Calculated properties

Task: estimate the PBEsol result for planar-constrained hexagonal h-AlN with 16.7% of the cations replaced by Ca and 16.7% by Ti (ε_xx = ε_yy = +2% referred to the wurtzite phase's (0001) plane, one SQS realization, Al₃₂Ca₈Ti₈N₄₈) (remark: not checked against measurements).
Answer: a-axis length 3.320 Å and unit-cell dimension along the c axis 4.435 Å

Task: estimate the r2SCAN+rVV10 result for cerium-doped rocksalt ZnO, dopant site fraction 2.08%, compensating cation-vacancy site fraction 2.08% (zero external stress, random alloy modelled by one Zn₄₆CeO₄₈ SQS) (remark: not checked against measurements).
Answer: a-axis length 4.271 Å

Task: estimate the LDA result for B3-type AlN with cation-site occupancies of 4.17% Zn and 4.17% Ge (zero external stress, random alloy modelled by one Al₄₄Zn₂Ge₂N₄₈ SQS) (remark: not checked against measurements).
Answer: a-axis length 4.352 Å

Task: estimate the PBEsol result for planar-constrained hexagonal h-GaN with 12.5% of the cations replaced by Ca and 12.5% by Sn (zero external stress, random alloy modelled by one Ga₃₆Ca₆Sn₆N₄₈ SQS) (remark: not checked against measurements).
Answer: a-axis length 3.448 Å and unit-cell dimension along the c axis 4.704 Å

Task: estimate the r²SCAN result for planar-constrained hexagonal h-GaN with 25% of the cations replaced by Zn and 25% by Ge (zero external stress, random alloy modelled by one Ga₂₄Zn₁₂Ge₁₂N₄₈ SQS) (remark: not checked against measurements).
Answer: a-axis length 3.306 Å and unit-cell dimension along the c axis 4.766 Å

Task: estimate the LDA result for (Dy + F)-doped rutile TiO₂ (16-f.u. cell, 1 Ti replaced with Dy, 1 O replaced with F) (lowest-energy configuration found, relaxed to zero stress, space group Cm, parent rutile axes with a ≤ b) (remark: not checked against measurements; the rutile cell can't hold a distortion that may lower it).
Answer: unit-cell dimension a 4.572 Å, b 4.575 Å, length of lattice vector c 2.967 Å, cell volume divided by the number of formula units 31.03 Å3 and maximum deviation from 90° of the angles between lattice vectors 1.0 deg

Q: What does r²SCAN give for silicon-doped rocksalt ZnO, dopant site fraction 2.08%, compensating cation-vacancy site fraction 2.08% (zero external stress, random alloy modelled by one Zn₄₆SiO₄₈ SQS) (remark: not checked against measurements)?
A: The a-axis length is 4.259 Å.

Q: What does PBEsol give for a BaTiO₃/BaSnO₃ superlattice (perovskite structure, (110) orientation) (3 and 1 cation planes in turn, stress-free, space group Pmm2, pseudocubic axes a ≤ b) (remark: not checked against measurements)?
A: The unit-cell dimension a is 3.992 Å, the b is 3.992 Å, the length of lattice vector c is 4.091 Å, the cell volume divided by the number of formula units is 65.18 Å3 and the average inter-octahedral bond angle at the shared anions is 175.1 deg.

Q: What does r²SCAN give for Ca₂Pt₂Cd (Immm)?
A: The unit cell dimension a is 4.4431 Å, the b is 5.879 Å and the length of lattice vector c is 8.5267 Å.

Q: What does PBEsol give for planar-constrained hexagonal h-AlN with 4.17% of the cations replaced by Be and 4.17% by Ti (zero external stress, random alloy modelled by one Al₄₄Be₂Ti₂N₄₈ SQS) (remark: not checked against measurements)?
A: The a-axis length is 3.292 Å and the unit-cell dimension along the c axis is 4.159 Å.

Q: What does r²SCAN give for polar orthorhombic (Pca21) HfO₂ with Sc on 6.25% of the cation sites and Mo on 3.12% of the cation sites (zero external stress, random alloy modelled by one Hf₂₉Sc₂MoO₆₄ SQS) (remark: not checked against measurements)?
A: The a-axis length is 5.247 Å, the lattice parameter b is 5.021 Å and the unit-cell dimension along the c axis is 5.055 Å.

Q: What does r²SCAN give for Cd-doped layered hexagonal ZnS (41.7% of cation sites, layers held flat) (zero external stress, random alloy modelled by one Zn₂₈Cd₂₀S₄₈ SQS) (remark: not checked against measurements)?
A: The a-axis length is 4.128 Å and the unit-cell dimension along the c axis is 5.877 Å.